HSE06 hybrid DFT predicts that K3NaSeSCO3 (space group P3m1) has a computed least direct gap of 2.83 eV and a computed band gap with spin-orbit coupling of 2.75 eV.

HSE06 hybrid DFT predicts that BaNi2O2 (space group I41/amd) has a computed least direct gap of 2.11 eV.

HSE06 hybrid DFT predicts that Mn2SrAs2 (space group I4/mmm) has a computed least direct gap of 1.38 eV.

HSE06 hybrid DFT gives MnAlSi (space group Pnma) a computed least direct gap of 2.21 eV.

As measured, TeSeO4 (Cc) has a density of 4.927 g/cm³ (X-ray diffraction). r2SCANh gives TeSeO4 (space group Ima2) a computed least direct gap of 4.31 eV, a computed band gap with spin-orbit coupling of 4.02 eV, a density of 4.78 g/cm³ and an energy above competing phases of -12 meV/atom.

r2SCAN+U gives NiAl2O5 (space group P-1) a computed least direct gap of 1.75 eV.

r2SCAN meta-GGA predicts that Sc2MnBaS5 (space group Cmcm) has a computed least direct gap of 1.81 eV.

Experimentally, Al2Se3 (α, monoclinic, Cc) has a band gap of 3.1 eV. r2SCAN+rVV10 gives aluminum selenide (space group Cc) (no spin) a computed least direct gap of 2.53 eV.

HSE06 hybrid DFT gives Mg3NF3 (space group Pm-3m) a computed least direct gap of 5.36 eV.

r2SCAN meta-GGA predicts that Al3Er2N5 (space group Pmn2_1) (remark: 4f levels left out) has a computed least direct gap of 1.62 eV.

HSE06 hybrid DFT gives AlBeLiO3 (space group R3m) a computed least direct gap of 8.81 eV.

HSE06 hybrid DFT predicts that nitrogen dioxide (space group P-1) has a computed least direct gap of 3.53 eV.

Experimentally, CsAuBr3 (distorted perovskite, I4/mmm) has an optical gap of 1.6 eV (optical reflectivity). HSE06 hybrid DFT predicts that CsAuBr3 (space group C2/m) has a computed least direct gap of 1.78 eV.

r2SCAN meta-GGA predicts that CuY3O5 (space group P2_1/m) has a computed least direct gap of 2.60 eV.

r2SCAN+rVV10 gives CaBaSi (space group P4/nmm) a computed least direct gap of 0.16 eV.

r2SCAN+U gives Ni2Rh2O5 (space group C2/m) a computed least direct gap of 1.54 eV.